Relaxed structures from a DFT study of EtSH adsorbed on bare ZrN(100)

They can include metastable forms and reference structures, such as a clean host or a free molecule. Learned potentials proposed many of the starting structures, and made any amorphous part.

A slab (C2H6N52SZr52), relaxed in r2SCAN+rVV10 with the first 52 atoms held:
113
Lattice="11.6696 0 0 0 11.6696 0 0 0 28" pbc="T T F"
N 0 0 5
Zr 2.244 0.449 5
N 4.488 0.898 5
Zr 6.732 1.347 5
N 8.977 1.795 5
Zr 11.221 2.244 5
N 1.795 2.693 5
Zr 4.04 3.142 5
N 6.284 3.591 5
Zr 8.528 4.04 5
N 10.772 4.488 5
Zr 1.347 4.937 5
N 3.591 5.386 5
Zr 5.835 5.835 5
N 8.079 6.284 5
Zr 10.323 6.732 5
N 0.898 7.181 5
Zr 3.142 7.63 5
N 5.386 8.079 5
Zr 7.63 8.528 5
N 9.874 8.977 5
Zr 0.449 9.425 5
N 2.693 9.874 5
Zr 4.937 10.323 5
N 7.181 10.772 5
Zr 9.425 11.221 5
Zr 0 0 7.289
N 2.244 0.449 7.289
Zr 4.488 0.898 7.289
N 6.732 1.347 7.289
Zr 8.977 1.795 7.289
N 11.221 2.244 7.289
Zr 1.795 2.693 7.289
N 4.04 3.142 7.289
Zr 6.284 3.591 7.289
N 8.528 4.04 7.289
Zr 10.772 4.488 7.289
N 1.347 4.937 7.289
Zr 3.591 5.386 7.289
N 5.835 5.835 7.289
Zr 8.079 6.284 7.289
N 10.323 6.732 7.289
Zr 0.898 7.181 7.289
N 3.142 7.63 7.289
Zr 5.386 8.079 7.289
N 7.63 8.528 7.289
Zr 9.874 8.977 7.289
N 0.449 9.425 7.289
Zr 2.693 9.874 7.289
N 4.937 10.323 7.289
Zr 7.181 10.772 7.289
N 9.425 11.221 7.289
Zr 2.245 0.448 9.58
N 4.489 0.897 9.61
Zr 6.734 1.346 9.582
N 8.978 1.791 9.614
Zr 11.221 2.242 9.579
N 1.795 2.692 9.609
Zr 4.04 3.143 9.581
N 6.285 3.591 9.61
Zr 8.528 4.041 9.579
N 10.771 4.492 9.613
Zr 1.346 4.936 9.58
N 3.591 5.387 9.609
Zr 5.835 5.835 9.58
N 8.08 6.285 9.614
Zr 10.321 6.744 9.586
N 0.897 7.181 9.614
Zr 3.141 7.631 9.578
N 5.391 8.079 9.611
Zr 7.644 8.531 9.592
N 9.875 8.977 9.596
Zr 0.436 9.422 9.589
N 2.688 9.874 9.619
Zr 4.939 10.322 9.58
N 7.183 10.773 9.605
Zr 9.429 11.21 9.588
N 0.001 11.668 9.615
Zr 0.005 0.005 11.78
Zr 4.488 0.898 11.777
Zr 8.977 1.8 11.777
Zr 1.796 2.693 11.777
Zr 6.284 3.59 11.777
Zr 10.772 4.486 11.777
Zr 3.591 5.386 11.776
Zr 8.078 6.28 11.78
Zr 0.9 7.178 11.779
Zr 5.383 8.078 11.774
Zr 9.877 8.97 11.838
Zr 2.696 9.875 11.783
Zr 7.177 10.773 11.774
N 2.247 0.451 11.911
N 6.733 1.348 11.918
N 11.223 2.244 11.917
N 4.04 3.142 11.916
N 8.528 4.04 11.917
N 1.347 4.936 11.914
N 5.833 5.833 11.914
N 10.324 6.72 11.905
N 3.142 7.628 11.915
N 7.618 8.522 11.91
N 0.459 9.429 11.906
N 4.937 10.323 11.918
N 9.423 11.229 11.905
H 7.328 9.773 14.256
H 9.384 11.286 14.501
S 10.043 8.99 14.651
H 11.283 9.531 14.686
C 7.652 10.205 15.213
C 9.142 10.489 15.207
H 7.091 11.124 15.392
H 7.382 9.48 15.983
H 9.501 10.75 16.203

A slab (C2H6N52SZr52), relaxed in r2SCAN+rVV10 with the first 52 atoms held:
113
Lattice="11.6696 0 0 0 11.6696 0 0 0 28" pbc="T T F"
N 0 0 5
Zr 2.244 0.449 5
N 4.488 0.898 5
Zr 6.732 1.347 5
N 8.977 1.795 5
Zr 11.221 2.244 5
N 1.795 2.693 5
Zr 4.04 3.142 5
N 6.284 3.591 5
Zr 8.528 4.04 5
N 10.772 4.488 5
Zr 1.347 4.937 5
N 3.591 5.386 5
Zr 5.835 5.835 5
N 8.079 6.284 5
Zr 10.323 6.732 5
N 0.898 7.181 5
Zr 3.142 7.63 5
N 5.386 8.079 5
Zr 7.63 8.528 5
N 9.874 8.977 5
Zr 0.449 9.425 5
N 2.693 9.874 5
Zr 4.937 10.323 5
N 7.181 10.772 5
Zr 9.425 11.221 5
Zr 0 0 7.289
N 2.244 0.449 7.289
Zr 4.488 0.898 7.289
N 6.732 1.347 7.289
Zr 8.977 1.795 7.289
N 11.221 2.244 7.289
Zr 1.795 2.693 7.289
N 4.04 3.142 7.289
Zr 6.284 3.591 7.289
N 8.528 4.04 7.289
Zr 10.772 4.488 7.289
N 1.347 4.937 7.289
Zr 3.591 5.386 7.289
N 5.835 5.835 7.289
Zr 8.079 6.284 7.289
N 10.323 6.732 7.289
Zr 0.898 7.181 7.289
N 3.142 7.63 7.289
Zr 5.386 8.079 7.289
N 7.63 8.528 7.289
Zr 9.874 8.977 7.289
N 0.449 9.425 7.289
Zr 2.693 9.874 7.289
N 4.937 10.323 7.289
Zr 7.181 10.772 7.289
N 9.425 11.221 7.289
N -0.001 -0.001 9.615
Zr 2.244 0.448 9.58
N 4.489 0.897 9.609
Zr 6.733 1.348 9.58
N 8.978 1.79 9.618
Zr 11.22 2.244 9.578
N 1.794 2.693 9.61
Zr 4.039 3.142 9.58
N 6.284 3.592 9.61
Zr 8.527 4.041 9.578
N 10.771 4.493 9.611
Zr 1.345 4.939 9.582
N 3.59 5.387 9.61
Zr 5.834 5.835 9.581
N 8.079 6.285 9.614
Zr 10.32 6.747 9.591
N 0.897 7.182 9.604
Zr 3.139 7.63 9.581
N 5.39 8.079 9.614
Zr 7.642 8.53 9.586
N 9.875 8.978 9.595
Zr 0.438 9.422 9.587
N 2.689 9.874 9.614
Zr 4.938 10.322 9.579
N 7.182 10.772 9.614
Zr 9.428 11.208 9.589
Zr 0.003 0.006 11.779
Zr 4.487 0.898 11.776
Zr 8.978 1.798 11.782
Zr 1.795 2.694 11.777
Zr 6.284 3.59 11.776
Zr 10.772 4.484 11.774
Zr 3.591 5.387 11.776
Zr 8.077 6.281 11.779
Zr 0.901 7.179 11.774
Zr 5.384 8.078 11.778
Zr 9.868 8.977 11.837
Zr 2.698 9.875 11.777
Zr 7.176 10.773 11.779
N 2.245 0.45 11.914
N 6.731 1.347 11.914
N 11.222 2.246 11.913
N 4.04 3.142 11.915
N 8.527 4.039 11.916
N 1.347 4.935 11.917
N 5.834 5.834 11.915
N 10.323 6.72 11.909
N 3.142 7.63 11.921
N 7.619 8.523 11.906
N 0.457 9.428 11.906
N 4.938 10.325 11.915
N 9.424 11.231 11.907
H 11.597 6.923 14.241
H 0.527 9.408 14.501
S 9.826 9.114 14.653
H 9.835 10.466 14.707
C 0.211 7.385 15.196
C 11.56 8.867 15.203
H 1.279 7.228 15.362
H 11.329 6.848 15.97
H 11.661 9.292 16.202

A slab (C2H6N52SZr52), relaxed in r2SCAN+rVV10 with the first 52 atoms held:
113
Lattice="11.6696 0 0 0 11.6696 0 0 0 28" pbc="T T F"
N 0 0 5
Zr 2.244 0.449 5
N 4.488 0.898 5
Zr 6.732 1.347 5
N 8.977 1.795 5
Zr 11.221 2.244 5
N 1.795 2.693 5
Zr 4.04 3.142 5
N 6.284 3.591 5
Zr 8.528 4.04 5
N 10.772 4.488 5
Zr 1.347 4.937 5
N 3.591 5.386 5
Zr 5.835 5.835 5
N 8.079 6.284 5
Zr 10.323 6.732 5
N 0.898 7.181 5
Zr 3.142 7.63 5
N 5.386 8.079 5
Zr 7.63 8.528 5
N 9.874 8.977 5
Zr 0.449 9.425 5
N 2.693 9.874 5
Zr 4.937 10.323 5
N 7.181 10.772 5
Zr 9.425 11.221 5
Zr 0 0 7.289
N 2.244 0.449 7.289
Zr 4.488 0.898 7.289
N 6.732 1.347 7.289
Zr 8.977 1.795 7.289
N 11.221 2.244 7.289
Zr 1.795 2.693 7.289
N 4.04 3.142 7.289
Zr 6.284 3.591 7.289
N 8.528 4.04 7.289
Zr 10.772 4.488 7.289
N 1.347 4.937 7.289
Zr 3.591 5.386 7.289
N 5.835 5.835 7.289
Zr 8.079 6.284 7.289
N 10.323 6.732 7.289
Zr 0.898 7.181 7.289
N 3.142 7.63 7.289
Zr 5.386 8.079 7.289
N 7.63 8.528 7.289
Zr 9.874 8.977 7.289
N 0.449 9.425 7.289
Zr 2.693 9.874 7.289
N 4.937 10.323 7.289
Zr 7.181 10.772 7.289
N 9.425 11.221 7.289
N -0.001 0 9.61
Zr 2.244 0.449 9.581
N 4.488 0.899 9.613
Zr 6.729 1.36 9.59
N 8.975 1.796 9.615
Zr 11.219 2.244 9.579
N 1.8 2.694 9.613
Zr 4.051 3.144 9.585
N 6.284 3.591 9.596
Zr 8.515 4.038 9.588
N 10.767 4.487 9.611
Zr 1.348 4.937 9.578
N 3.592 5.385 9.615
Zr 5.838 5.823 9.594
N 8.079 6.283 9.602
Zr 10.322 6.731 9.582
N 0.897 7.18 9.61
Zr 3.142 7.631 9.58
N 5.387 8.075 9.613
Zr 7.63 8.525 9.581
N 9.874 8.976 9.61
Zr 0.449 9.425 9.58
N 2.695 9.875 9.61
Zr 4.938 10.324 9.578
N 7.181 10.776 9.615
Zr 9.425 11.22 9.58
Zr 0.001 0 11.776
Zr 4.488 0.895 11.78
Zr 8.98 1.791 11.779
Zr 1.793 2.692 11.777
Zr 6.278 3.589 11.837
Zr 10.778 4.487 11.773
Zr 3.584 5.388 11.779
Zr 8.08 6.286 11.775
Zr 0.898 7.181 11.777
Zr 5.386 8.083 11.776
Zr 9.874 8.977 11.776
Zr 2.693 9.873 11.776
Zr 7.182 10.771 11.78
N 2.244 0.448 11.915
N 6.737 1.334 11.917
N 11.221 2.242 11.916
N 4.027 3.137 11.893
N 8.537 4.037 11.901
N 1.347 4.937 11.917
N 5.833 5.847 11.915
N 10.325 6.732 11.915
N 3.14 7.631 11.916
N 7.63 8.528 11.921
N 0.449 9.425 11.916
N 4.936 10.324 11.915
N 9.427 11.219 11.914
H 8.297 5.277 14.114
S 6.026 3.586 14.634
H 5.818 5.908 14.59
H 7.126 2.975 15.124
C 7.905 5.625 15.079
C 6.439 5.271 15.225
H 8.057 6.703 15.173
H 8.513 5.13 15.84
H 6.099 5.364 16.256

A slab (C2H6N52SZr52), relaxed in r2SCAN+rVV10 with the first 52 atoms held:
113
Lattice="11.6696 0 0 0 11.6696 0 0 0 28" pbc="T T F"
N 0 0 5
Zr 2.244 0.449 5
N 4.488 0.898 5
Zr 6.732 1.347 5
N 8.977 1.795 5
Zr 11.221 2.244 5
N 1.795 2.693 5
Zr 4.04 3.142 5
N 6.284 3.591 5
Zr 8.528 4.04 5
N 10.772 4.488 5
Zr 1.347 4.937 5
N 3.591 5.386 5
Zr 5.835 5.835 5
N 8.079 6.284 5
Zr 10.323 6.732 5
N 0.898 7.181 5
Zr 3.142 7.63 5
N 5.386 8.079 5
Zr 7.63 8.528 5
N 9.874 8.977 5
Zr 0.449 9.425 5
N 2.693 9.874 5
Zr 4.937 10.323 5
N 7.181 10.772 5
Zr 9.425 11.221 5
Zr 0 0 7.289
N 2.244 0.449 7.289
Zr 4.488 0.898 7.289
N 6.732 1.347 7.289
Zr 8.977 1.795 7.289
N 11.221 2.244 7.289
Zr 1.795 2.693 7.289
N 4.04 3.142 7.289
Zr 6.284 3.591 7.289
N 8.528 4.04 7.289
Zr 10.772 4.488 7.289
N 1.347 4.937 7.289
Zr 3.591 5.386 7.289
N 5.835 5.835 7.289
Zr 8.079 6.284 7.289
N 10.323 6.732 7.289
Zr 0.898 7.181 7.289
N 3.142 7.63 7.289
Zr 5.386 8.079 7.289
N 7.63 8.528 7.289
Zr 9.874 8.977 7.289
N 0.449 9.425 7.289
Zr 2.693 9.874 7.289
N 4.937 10.323 7.289
Zr 7.181 10.772 7.289
N 9.425 11.221 7.289
N 0 -0.001 9.614
Zr 2.245 0.447 9.58
N 4.489 0.897 9.611
Zr 6.733 1.348 9.581
N 8.977 1.792 9.615
Zr 11.22 2.242 9.579
N 1.795 2.692 9.61
Zr 4.041 3.142 9.581
N 6.285 3.592 9.61
Zr 8.529 4.043 9.583
N 10.773 4.493 9.615
Zr 1.347 4.937 9.579
N 3.592 5.387 9.611
Zr 5.838 5.836 9.584
N 8.079 6.284 9.603
Zr 10.318 6.744 9.586
N 0.895 7.181 9.615
Zr 3.141 7.63 9.576
N 5.391 8.08 9.611
Zr 7.643 8.529 9.591
N 9.874 8.977 9.594
Zr 0.435 9.422 9.592
N 2.688 9.872 9.616
Zr 4.938 10.324 9.578
N 7.182 10.771 9.618
Zr 9.427 11.21 9.585
Zr 0 0.001 11.78
Zr 4.489 0.898 11.777
Zr 8.978 1.797 11.778
Zr 1.796 2.694 11.776
Zr 6.286 3.592 11.777
Zr 10.775 4.484 11.778
Zr 3.592 5.386 11.778
Zr 8.085 6.286 11.781
Zr 0.904 7.176 11.779
Zr 5.381 8.079 11.774
Zr 9.865 8.983 11.834
Zr 2.695 9.871 11.781
Zr 7.177 10.776 11.782
N 2.245 0.448 11.913
N 6.732 1.349 11.916
N 11.223 2.243 11.915
N 4.041 3.142 11.915
N 8.531 4.04 11.921
N 1.35 4.934 11.911
N 5.834 5.836 11.917
N 10.33 6.726 11.9
N 3.143 7.628 11.913
N 7.615 8.528 11.904
N 0.461 9.425 11.914
N 4.936 10.324 11.915
N 9.423 11.233 11.899
H 7.74 7.228 14.156
H 9.191 6.256 14.566
S 10.16 9.121 14.61
H 11.191 8.244 14.669
C 8.41 6.909 14.965
C 9 8.136 15.636
H 7.815 6.336 15.679
H 8.217 8.846 15.909
H 9.54 7.879 16.548

A slab (C2H6N52SZr52), relaxed in rev-vdW-DF2 with the first 52 atoms held:
113
Lattice="11.6754 0 0 0 11.6754 0 0 0 28.014" pbc="T T F"
N 0 0 5.003
Zr 2.245 0.449 5.003
N 4.49 0.898 5.003
Zr 6.735 1.348 5.003
N 8.982 1.796 5.003
Zr 11.227 2.245 5.003
N 1.796 2.694 5.003
Zr 4.042 3.144 5.003
N 6.287 3.593 5.003
Zr 8.532 4.042 5.003
N 10.777 4.49 5.003
Zr 1.348 4.939 5.003
N 3.593 5.389 5.003
Zr 5.838 5.838 5.003
N 8.083 6.287 5.003
Zr 10.328 6.735 5.003
N 0.898 7.185 5.003
Zr 3.144 7.634 5.003
N 5.389 8.083 5.003
Zr 7.634 8.532 5.003
N 9.879 8.982 5.003
Zr 0.449 9.43 5.003
N 2.694 9.879 5.003
Zr 4.939 10.328 5.003
N 7.185 10.777 5.003
Zr 9.43 11.227 5.003
Zr 0 0 7.293
N 2.245 0.449 7.293
Zr 4.49 0.898 7.293
N 6.735 1.348 7.293
Zr 8.982 1.796 7.293
N 11.227 2.245 7.293
Zr 1.796 2.694 7.293
N 4.042 3.144 7.293
Zr 6.287 3.593 7.293
N 8.532 4.042 7.293
Zr 10.777 4.49 7.293
N 1.348 4.939 7.293
Zr 3.593 5.389 7.293
N 5.838 5.838 7.293
Zr 8.083 6.287 7.293
N 10.328 6.735 7.293
Zr 0.898 7.185 7.293
N 3.144 7.634 7.293
Zr 5.389 8.083 7.293
N 7.634 8.532 7.293
Zr 9.879 8.982 7.293
N 0.449 9.43 7.293
Zr 2.694 9.879 7.293
N 4.939 10.328 7.293
Zr 7.185 10.777 7.293
N 9.43 11.227 7.293
Zr 2.246 0.448 9.582
N 4.491 0.897 9.615
Zr 6.737 1.347 9.584
N 8.982 1.792 9.619
Zr 11.226 2.244 9.581
N 1.796 2.694 9.615
Zr 4.042 3.144 9.583
N 6.288 3.592 9.616
Zr 8.533 4.043 9.581
N 10.776 4.494 9.618
Zr 1.347 4.939 9.582
N 3.592 5.39 9.615
Zr 5.838 5.838 9.582
N 8.084 6.288 9.619
Zr 10.326 6.747 9.588
N 0.897 7.185 9.619
Zr 3.142 7.635 9.581
N 5.393 8.084 9.616
Zr 7.648 8.535 9.594
N 9.88 8.981 9.598
Zr 0.436 9.427 9.591
N 2.69 9.879 9.624
Zr 4.941 10.327 9.582
N 7.186 10.778 9.61
Zr 9.434 11.216 9.59
N 0.001 11.674 9.619
Zr 0.004 0.005 11.785
Zr 4.49 0.898 11.783
Zr 8.982 1.8 11.783
Zr 1.796 2.695 11.783
Zr 6.287 3.592 11.784
Zr 10.777 4.488 11.784
Zr 3.593 5.388 11.782
Zr 8.082 6.283 11.785
Zr 0.9 7.181 11.784
Zr 5.386 8.082 11.78
Zr 9.881 8.975 11.841
Zr 2.697 9.88 11.789
Zr 7.181 10.779 11.777
N 2.248 0.451 11.913
N 6.736 1.348 11.918
N 11.228 2.245 11.918
N 4.042 3.143 11.916
N 8.532 4.042 11.917
N 1.348 4.939 11.915
N 5.836 5.836 11.915
N 10.329 6.724 11.907
N 3.143 7.632 11.916
N 7.622 8.527 11.915
N 0.459 9.433 11.908
N 4.939 10.328 11.919
N 9.428 11.235 11.911
H 7.294 9.721 14.351
S 10.078 8.966 14.646
H 9.334 11.258 14.576
H 11.31 9.553 14.676
C 7.658 10.091 15.327
C 9.14 10.428 15.271
H 7.076 10.983 15.602
H 7.448 9.301 16.062
H 9.533 10.679 16.266

A slab (C2H6N52SZr52), relaxed in vdW-DF2 with the first 52 atoms held:
113
Lattice="11.9497 0 0 0 11.9497 0 0 0 28.672" pbc="T T F"
N 0 0 5.12
Zr 2.298 0.46 5.12
N 4.596 0.92 5.12
Zr 6.894 1.379 5.12
N 9.192 1.838 5.12
Zr 11.49 2.298 5.12
N 1.838 2.758 5.12
Zr 4.137 3.217 5.12
N 6.435 3.677 5.12
Zr 8.733 4.137 5.12
N 11.03 4.596 5.12
Zr 1.379 5.056 5.12
N 3.677 5.515 5.12
Zr 5.975 5.975 5.12
N 8.273 6.435 5.12
Zr 10.571 6.894 5.12
N 0.92 7.353 5.12
Zr 3.217 7.813 5.12
N 5.515 8.273 5.12
Zr 7.813 8.733 5.12
N 10.111 9.192 5.12
Zr 0.46 9.651 5.12
N 2.758 10.111 5.12
Zr 5.056 10.571 5.12
N 7.353 11.03 5.12
Zr 9.651 11.49 5.12
Zr 0 0 7.464
N 2.298 0.46 7.464
Zr 4.596 0.92 7.464
N 6.894 1.379 7.464
Zr 9.192 1.838 7.464
N 11.49 2.298 7.464
Zr 1.838 2.758 7.464
N 4.137 3.217 7.464
Zr 6.435 3.677 7.464
N 8.733 4.137 7.464
Zr 11.03 4.596 7.464
N 1.379 5.056 7.464
Zr 3.677 5.515 7.464
N 5.975 5.975 7.464
Zr 8.273 6.435 7.464
N 10.571 6.894 7.464
Zr 0.92 7.353 7.464
N 3.217 7.813 7.464
Zr 5.515 8.273 7.464
N 7.813 8.733 7.464
Zr 10.111 9.192 7.464
N 0.46 9.651 7.464
Zr 2.758 10.111 7.464
N 5.056 10.571 7.464
Zr 7.353 11.03 7.464
N 9.651 11.49 7.464
Zr 2.299 0.459 9.812
Zr 6.895 1.38 9.813
Zr 11.49 2.296 9.81
Zr 4.137 3.218 9.813
Zr 8.733 4.138 9.811
Zr 1.379 5.054 9.812
Zr 5.975 5.975 9.812
Zr 10.568 6.908 9.821
Zr 3.216 7.815 9.81
Zr 7.83 8.736 9.826
N 10.112 9.193 9.84
Zr 0.445 9.649 9.824
Zr 5.056 10.57 9.811
Zr 9.656 11.477 9.823
N 0.001 -0.001 9.863
N 4.596 0.918 9.859
N 9.193 1.834 9.865
N 1.838 2.757 9.859
N 6.436 3.677 9.86
N 11.03 4.6 9.865
N 3.677 5.516 9.859
N 8.274 6.435 9.862
N 0.919 7.353 9.862
N 5.52 8.274 9.862
N 2.752 10.111 9.87
N 7.355 11.031 9.852
Zr 0.006 0.008 12.078
Zr 4.595 0.919 12.077
Zr 9.193 1.842 12.079
Zr 1.839 2.76 12.077
Zr 6.435 3.675 12.078
Zr 11.03 4.593 12.078
Zr 3.679 5.515 12.076
Zr 8.271 6.43 12.077
Zr 0.925 7.347 12.076
Zr 5.513 8.272 12.075
Zr 10.116 9.187 12.139
Zr 2.76 10.112 12.085
Zr 7.348 11.033 12.065
N 2.301 0.462 12.179
N 6.894 1.38 12.185
N 11.492 2.299 12.184
N 4.137 3.217 12.183
N 8.732 4.136 12.184
N 1.381 5.055 12.182
N 5.974 5.973 12.182
N 10.572 6.882 12.176
N 3.218 7.811 12.182
N 7.802 8.729 12.188
N 0.47 9.655 12.176
N 5.055 10.571 12.186
N 9.65 11.498 12.183
H 7.489 10.014 14.904
S 10.33 9.127 15.034
H 11.57 9.681 15.098
H 9.591 11.449 15.079
C 9.416 10.606 15.748
C 7.923 10.288 15.872
H 7.389 11.164 16.248
H 7.746 9.456 16.557
H 9.86 10.814 16.721
